{"compound": "Si(100) 2×1 with both atoms of every dimer bearing one H", "system": "etch step (*Si)2(*SiH)SiH + HF(g) + H2O(g) → (*Si)2(*SiH)SiF + H2(g) + H2O(g) (HF replacing H, with H2O as the proton's relay), 1.18 nm² supercell", "method": "transition-state theory on HSE06-D3(BJ)//r2SCAN+rVV10", "remark": "r2SCAN+rVV10 missed its lab check on barriers", "log10 of the rate constant of crossing the barrier in s⁻¹ (from the adsorbed state, 25 °C)": -7.1, "log10 of the rate constant of crossing the barrier in s⁻¹ (from the adsorbed state, 250 °C)": 1.0, "log10 of the rate constant of crossing the barrier in s⁻¹ (from the adsorbed state, 600 °C)": 5.3}